DFT results

When F_i diffusion in divanadium nitride [P-31m, #162] (F surrounded by 5 V and 3 N at the rate-determining saddle point for three-dimensional diffusion) is calculated with DFT (r2SCAN), the energy ħω of the lower of the two F modes transverse to the diffusion path (frozen lattice) is 73 meV and the higher vibrational energy ħω of F perpendicular to the migration path (host atoms fixed) is 81 meV.
When the point defect F_i in cobalt disilicide [Fm-3m, #225] (secondary low-energy site, 2-fold Si coordination of F, distorted Co sublattice, 1.07 Å off the nearest ideal Co site) is calculated with DFT (r2SCAN), the F vibrational energy ħω (lowest of three modes, frozen host lattice) is 27 meV, the F LVM energy (middle of 3 modes, fixed host) is 35 meV and the vibrational quantum hν of F in a rigid host (stiffest of three modes) is 50 meV.